{"compound": "amorphous InGaZnO4 of low density (5.53 g/cm³)", "system": "O atom (bonded to 2 Ga and 1 Zn; 2.57 Å from the defect) at an O vacancy holding one H (charge -1; as H on metal; the missing O was bonded to 1 Ga and 2 Zn; nearest metals Ga at 1.8 Å, Zn at 2.1 Å, Zn at 2.6 Å, In at 2.9 Å and Ga at 3.1 Å)", "method": "LAK on r²SCAN geometries", "remark": "such values missed their lab check; a learned potential made the glass; the structure isn't a minimum in HSE06; it may ionize in a larger cell; metals trap two of the electrons, and in HSE06 such forms are almost never as stable as charge +1; includes a lasting rearrangement of the glass", "¹⁷O quadrupolar coupling constant C_Q [MHz]": 3.94}
{"compound": "amorphous In-Ga-Zn oxide (In:Ga:Zn = 4:1:1)", "system": "O atom (bonded to 3 In; 3.47 Å from the defect) at interstitial H (charge +1; as a hydroxyl; nearest metals In at 2.4 Å, In at 2.8 Å, In at 2.8 Å, In at 2.9 Å and Ga at 3.0 Å)", "method": "r2SCAN", "remark": "such values missed their lab check; a learned potential made the glass", "¹⁷O quadrupolar coupling constant C_Q [MHz]": 3.59, "asymmetry parameter η of the electric field gradient tensor": 0.89}
{"compound": "amorphous Ga-Zn oxide (Ga:Zn = 5:1)", "system": "O atom (bonded to 4 Ga; 3.92 Å from the defect) at interstitial H (charge -1; as H on metal; nearest metals Ga at 1.7 Å, Ga at 2.0 Å, Ga at 2.5 Å, Zn at 2.9 Å and Ga at 3.1 Å)", "method": "LAK on r²SCAN geometries", "remark": "such values missed their lab check; a learned potential made the glass; usually not the lowest form at this charge", "¹⁷O quadrupolar coupling constant C_Q [MHz]": 3.22}
{"compound": "a-InGaO (In:Ga = 3:1)", "system": "O atom (bonded to 3 In; 3.23 Å from the defect) at an O vacancy (charge 0; the missing O was bonded to 1 In and 2 Ga; nearest metals Ga at 1.5 Å, In at 1.9 Å, Ga at 2.4 Å, Ga at 2.7 Å and Ga at 3.5 Å)", "method": "LAK on r²SCAN geometries", "remark": "such values missed their lab check; a learned potential made the glass", "¹⁷O quadrupolar coupling constant C_Q [MHz]": 5.38}
{"compound": "amorphous multicomponent oxide with In, Ga and Zn cations in a mole ratio of 3:1:1", "system": "O atom (bonded to 3 In and 1 Ga; 2.88 Å from the defect) at an O vacancy holding one H (charge -1; as H on metal; the missing O was bonded to 2 In and 2 Zn; nearest metals Ga at 1.6 Å, In at 1.6 Å, Zn at 2.1 Å, Ga at 3.2 Å and Zn at 3.4 Å)", "method": "LAK on r²SCAN geometries", "remark": "such values missed their lab check; a learned potential made the glass; it may ionize in a larger cell; metals trap two of the electrons, and in HSE06 such forms are almost never as stable as charge +1", "¹⁷O quadrupolar coupling constant C_Q [MHz]": -1.78}
{"compound": "amorphous In-Ga-Zn oxide (In:Ga:Zn = 1:3:6)", "system": "O atom (bonded to 1 Ga and 3 Zn; 2.85 Å from the defect) at an O vacancy (charge 0; the missing O was bonded to 2 Ga and 2 Zn; nearest metals Ga at 1.4 Å, Ga at 1.6 Å, Zn at 2.1 Å, Zn at 2.5 Å and Zn at 3.3 Å)", "method": "HSE06 on r²SCAN geometries", "remark": "such values missed their lab check; a learned potential made the glass", "¹⁷O quadrupolar coupling constant C_Q [MHz]": -1.70}
{"compound": "a-InZnO (In:Zn = 1:1)", "system": "O atom (bonded to 1 In and 3 Zn at 1.93 to 2.12 Å), defect-free, quenched sample 3", "method": "r²SCAN with semicore states", "remark": "such values missed their lab check; a learned potential made the glass", "¹⁷O quadrupolar coupling constant C_Q [MHz]": 2.83}
{"compound": "In2O3 (amorphous)", "system": "O atom (bonded to 4 In; 3.58 Å from the defect) at an O vacancy holding one H (charge +1; as H on metal; the missing O was bonded to 3 In; nearest metals In at 2.3 Å, In at 2.7 Å, In at 2.8 Å, In at 2.8 Å and In at 3.6 Å)", "method": "r2SCAN", "remark": "such values missed their lab check; a learned potential made the glass", "¹⁷O quadrupolar coupling constant C_Q [MHz]": -2.03, "asymmetry parameter η of the electric field gradient tensor": 0.76}
{"compound": "amorphous multicomponent oxide with In, Ga and Zn cations in a mole ratio of 5:1:3", "system": "O atom (neighbours Ga at 1.86 Å (which has 4 O), Zn at 1.98 Å (4 O), In at 2.19 Å (6 O), In at 2.21 Å (5 O); 3.99 Å from the defect) at an O vacancy (charge 0; the missing O was bonded to 3 In and 1 Zn; nearest metals In at 1.7 Å, In at 1.9 Å, Zn at 2.2 Å, In at 2.7 Å and In at 3.5 Å)", "method": "LAK on r²SCAN geometries", "remark": "such values missed their lab check; a learned potential made the glass", "¹⁷O quadrupolar coupling constant C_Q [MHz]": -3.03, "asymmetry parameter η of the electric field gradient tensor": 0.33}
{"compound": "amorphous multicomponent oxide with In, Ga and Zn cations in a mole ratio of 2:2:1", "system": "O atom (bonded to 1 In and 2 Ga; 2.52 Å from the defect) at interstitial H (charge +1; as a hydroxyl; nearest metals Ga at 2.4 Å, Zn at 2.6 Å, In at 2.7 Å, Ga at 2.8 Å and In at 2.9 Å)", "method": "r2SCAN", "remark": "such values missed their lab check; a learned potential made the glass; the sign means little, as η is near 1", "¹⁷O quadrupolar coupling constant C_Q [MHz]": 4.70, "asymmetry parameter η of the electric field gradient tensor": 0.94}
{"compound": "amorphous In-Ga oxide (In:Ga = 2:1)", "system": "O atom (bonded to 2 In and 1 Ga; 3.60 Å from the defect) at interstitial H (charge +1; as a hydroxyl; nearest metals Ga at 2.3 Å, Ga at 2.5 Å, In at 2.7 Å, In at 3.1 Å and In at 3.3 Å)", "method": "LAK on r²SCAN geometries", "remark": "such values missed their lab check; a learned potential made the glass; includes a lasting rearrangement of the glass", "¹⁷O quadrupolar coupling constant C_Q [MHz]": 5.57}
{"compound": "amorphous multicomponent oxide with In, Ga and Zn cations in a mole ratio of 2:1:1", "system": "O atom (bonded to 2 In and 1 Ga; 2.86 Å from the defect) at an O vacancy (charge 0; the missing O was bonded to 2 In, 1 Ga and 1 Zn; nearest metals Ga at 1.7 Å, In at 2.0 Å, In at 2.2 Å, Zn at 2.2 Å and Zn at 3.1 Å)", "method": "LAK on r²SCAN geometries", "remark": "such values missed their lab check; a learned potential made the glass; it may ionize in a larger cell", "¹⁷O quadrupolar coupling constant C_Q [MHz]": 3.07}
{"compound": "a-InZnO (In:Zn = 5:1)", "system": "O atom (bonded to 3 In and 1 Zn at 2.03 to 2.23 Å), defect-free, quenched sample 2", "method": "LAK on r²SCAN geometries", "remark": "such values missed their lab check; a learned potential made the glass", "¹⁷O quadrupolar coupling constant C_Q [MHz]": -1.04}